Computed values

## single W adatom at a close-packed step on the Nb(110) surface
transition-state theory on RPBE with PBEsol's prefactor results
remark: the same calculation in r2SCAN+rVV10 missed its lab check on barriers; the adatom is metastable, as it's lower once it enters or rearranges the surface; the slab's magnetism may be an artefact
single-path hop rate of a step-attached adatom along the step foot at 25 °C: 8400 s⁻¹
single-path hop rate of a step-attached adatom along the step foot at 100 °C: 390000 s⁻¹
single-path hop rate of a step-attached adatom along the step foot at 250 °C: 3.1e+07 s⁻¹
single-path hop rate of a step-attached adatom along the step foot at 400 °C: 3.4e+08 s⁻¹